First-principles data

## low-density amorphous structure of InGaZnO4 at 4.75 grams per cubic centimetre, O atom (bonded to 1 In and 2 Ga at 1.89 to 2.12 Å), melt-quench model no. 5, without defects
LAK on r²SCAN geometries results
remark: such values missed their lab check; a learned potential made the glass
oxygen-17 quadrupolar coupling C_Q: 4.58 MHz

## a-In–Ga–Zn–O with cation ratio In:Ga:Zn = 2:1:3, O atom (bonded to 1 In, 1 Ga and 1 Zn at 1.92 to 2.10 Å), melt-quench model no. 1, without defects
DFT-r2SCAN results
remark: such values missed their lab check; a learned potential made the glass
oxygen-17 quadrupolar coupling C_Q: -3.40 MHz
asymmetry η_Q of the quadrupole coupling tensor: 0.88

## a-In–Ga–Zn–O with cation ratio In:Ga:Zn = 3:1:2, O atom (bonded to 2 In and 1 Zn at 1.97 to 2.11 Å), melt-quench model no. 7, without defects
DFT-r2SCAN results
remark: such values missed their lab check; a learned potential made the glass
oxygen-17 quadrupolar coupling C_Q: 4.42 MHz
asymmetry η_Q of the quadrupole coupling tensor: 0.57

## a-In–Ga–Zn–O with cation ratio In:Ga:Zn = 2:1:1, O atom (bonded to 2 In, 1 Ga and 1 Zn at 1.86 to 2.46 Å), melt-quench model no. 7, without defects
DFT-r2SCAN results
remark: such values missed their lab check; a learned potential made the glass
oxygen-17 quadrupolar coupling C_Q: -4.56 MHz
asymmetry η_Q of the quadrupole coupling tensor: 0.51